Computed values

compound & symmetry & method & result \\
\hline
CaPt4Zn8 & I4/mmm, tetragonal & r²SCAN & spectral width of the hyperbolic regime 0.00 eV; absorptive part ε2 of the interband dielectric function averaged from 800 to 2500 nm 37 \\
Cs2F6LiY & Fm-3m, cubic & r²SCAN & per-atom electron population of the occupied Cs(5p) states 5.9; VBM-referenced center of mass of the occupied Cs 5p partial DOS -4.02 eV; per-atom electron population of the occupied Y(4d) states 1.0; VBM-referenced center of mass of the occupied Y 4d partial DOS -1.52 eV; per-atom electron population of the occupied F(2p) states 5.7; VBM-referenced center of mass of the occupied F 2p partial DOS -0.66 eV \\